formula  system  functional  remark  in-plane infrared intensity I_x + I_y per cell [km/mol]
Q³ α-cristobalite SiO2(101) surface (4.9 SiOH nm⁻²)  band of the O-H stretch of OH bonded to Si (mixed with the O-H stretch of OH bonded to B and Hf; 2 modes per cell) at the reacting site after the step B-O-H* + HfCl4 → B-O-HfCl3* + HCl (earlier: BCl3 binds at O-H and loses Cl as HCl, then H2O replaces the grafted group's Cl with OH, releasing HCl (twice)), computational cell 1.6 nm² in area  GGA-PBEsol  not checked against measurements; the product may have lower forms; rough, from few k-points  480